[DFT-PBEsol] PtNiRu2 (P4mm, #99): B0 = 293 GPa